Compound, Symmetry, System, Functional, Remark, Result
bare Si(001)-2×1, -, "band of the antisymmetric deformation of CH3 bonded to Si (2 modes per cell) at the reacting site after the step SiH3CH3(g) → SiH2CH3* + H* (at the two atoms of one dimer (bare Si and bare Ge)), 2.4 nm² cell", rev-vdW-DF2, not checked against measurements; the product may have lower forms, IR intensity per cell with the field normal to the surface 3.9 km/mol
H interstitial at the interface of coherently strained Si0.5Ge0.5 on Si(001), -, "4.1 Å into the Si from interface 1, bonded to 2 Si at charge +1, bonded to 1 Si at charge -1", DFT-r2SCAN, one site in one model; shallow levels aren't counted, thermodynamically stable charge state for EF at the Si0.5Ge0.5 valence band maximum 1 e; stable charge state at the CBM of Si0.5Ge0.5 -1 e
Pca21-phase HfO2 with tin on 6.25% of its cation sites and charge-uncompensated vacancies on 1.56% of its O sites, -, "stress-free, one quasi-random Hf30Sn2O63 cell, uniform polarization reversal through the tetragonal structure", r²SCAN+rVV10, not checked against measurements; the tetragonal structure is distorted, "ferroelectric switching barrier 73.6 meV per formula unit; relative energy of the reversed state (initial state = 0, dopants not redistributed) 29.3 meV per formula unit; ferroelectric polarization Ps along c, half of the total reversal 2P_s 49.1 μC/cm2"
gas-phase reaction Co(CO)2(NO)(PEt3) → Co(CO)2(NO) + PEt3, -, -, PBE0-D3(BJ), this method missed its lab check; the functionals disagree widely, bond dissociation enthalpy at 298 K 184.7 kJ/mol; entropy of reaction at 298 K and 1 bar 191 J/(mol K)
zinc-blende InP, F-43m, "B at the P position, charge -2, no free-carrier scattering, 1e20 defects/cm³", HSE06 (partly with r²SCAN force constants) + T-matrix and Boltzmann transport, the same calculation in r2SCAN missed its lab check on dopants that give free carriers; the defect's scattering is probably a little low, lattice thermal conductivity at 300 K with defect scattering from force-constant changes only 42.7 W/m-K
rutile SnO2, -, "In at the Sn position neighboring interstitial H, charge 0, atom: O with 1 H at 0.98 Å, 2 Sn at 2.15 to 2.17 Å and 1 In at 2.29 Å, 1.0 Å from the defect", HSE06 ΔSCF on r²SCAN geometries, such values missed their lab check, "EB(O 1s) − EB(O 1s, perfect crystal) 2.00 eV"
unsupported 6-cation-layer ZrO2 (100) slab cleaved from the antipolar Pbca phase, -, "indexed on a 10.1 × 5.3 × 5.1 Å cell, with 2 NH3 taken up on each face per 27 Å² cell", HSE06 on r²SCAN+rVV10 geometries, not checked against measurements; sensitive to the arrangement of H; the k-mesh can miss a band edge, depth of the bulk conduction band minimum below the mean vacuum level of the two faces -0.15 eV
polar Pca2₁ phase of ZrO2 with 3.12 cat.% Gd and 3.12 cat.% Nb, -, "stress-free, one quasi-random Zr30GdNbO64 cell, uniform polarization reversal with oxygen crossing the cation planes, through Pbcm", DFT (LDA), not checked against measurements, "ferroelectric switching barrier 128.2 meV per formula unit; relative energy of the reversed state (initial state = 0, dopants not redistributed) 0.2 meV per formula unit; ferroelectric polarization Ps along c, half of the total reversal 2P_s 66.1 μC/cm2"
reaction of MoO2(OH)–OMoO2OH (model compound for MoO3) with HF and the H3O⁺ ion that cleaves the Mo–O linkage in water, -, "3 further explicit waters, etchant at 1 mol/L, its parts already together, a path on which the metal first binds the new group", ωB97M-V/SMD//B3LYP-D4, "this method missed its lab check; in ωB97M-V/SMD it lies below a neighboring minimum, so is no barrier from that side; includes the metal's uptake of water; the metal may hold too few waters; forms with a further bridge, which can be much lower, were left out", "relative Gibbs energy of TS1 (Mo-F bond forming and H transfer, 25 °C, separated reactants taken as zero) 27.6 kJ/mol; Gibbs energy ΔG of the Mo–O bond-breaking transition state TS3 at 25 °C referenced to infinitely separated reactants 25.6 kJ/mol"
gas-phase electron-impact dissociative ionization HfH3(SH) + e⁻ → H⁺ + HfH2(SH) + 2e⁻, -, -, PBE0-D3(BJ)//ωB97X-D3(BJ), not checked against measurements, thermodynamic energy threshold E_thr at 0 K 16.85 eV
HfZrO4, Cmmm, "S at the O position, on the 4j site with 2 Hf + 1 Zr neighbours at a mean 2.10 Å", DFT-r2SCAN, -, Bader charge of the S atom in charge state +6 2.56 e; Bader charge of the S atom in charge state +4 1.25 e; Bader charge of the S atom in charge state 0 -1.19 e
aluminum–mercury neutral-atom pair in isolation, -, "lowest electronic state found, head-on collision, by centre-of-mass energy", scalar-relativistic PBE0, not checked against measurements, r_min at 1 eV 2.097 Å; r_min at 3 eV 1.894 Å; r_min at 10 eV 1.617 Å; r_min at 30 eV 1.345 Å; r_min at 100 eV 1.059 Å; r_min at 300 eV 0.814 Å
"yttrium-doped AlN, rocksalt phase, doping level 16.7% of cation sites", -, "stress-free, one quasi-random Al40Y8N48 cell", DFT (LDA), the same calculation in r2SCAN+rVV10 missed its lab check, energy relative to the wurtzite phase 173.0 meV per formula unit
"transfer of an acetylacetonate ligand from Ir(acac)(CO)* to the Ir(111) surface, leaving Ir(CO)*", -, acac: acetylacetonate, optB88-vdW//rev-vdW-DF2, the same calculation in rev-vdW-DF2 missed its lab check; the saddle has no imaginary mode on a rigid slab, activation barrier relative to the adsorbed reactant 0.78 eV
reaction N2* → 2 N* on Co/Si-terminated CoSi(100) precovered with 15.4 Si per nm², -, 1.17 nm² cell, harmonic transition-state theory on r²SCAN+rVV10//rev-vdW-DF2, the same calculation in rev-vdW-DF2 missed its lab check on clean surfaces' barriers; the surface itself rearranges; the slab's lower magnetic state isn't used, "log10(k1/s⁻¹), forward step, T = 200 °C 1.3; log10(k1/s⁻¹), forward step, T = 300 °C 2.6; log10(k1/s⁻¹), forward step, T = 400 °C 3.5; base-10 logarithm of the per-site reverse rate constant in s⁻¹ at 300 °C and unit coverages -20.6; log10 of the reactive uptake coefficient per gas-surface collision at T = 300 °C -9.4"
NH2 adsorbate on the Al/Ir-terminated IrAl(110) facet, -, -, rev-vdW-DF2, -, shortest adsorbate-to-substrate N–Al bond distance 1.94 Å; shortest adsorbate-to-substrate N–Ir bond distance 2.19 Å; N-H bond length of the adsorbed species 1.02 Å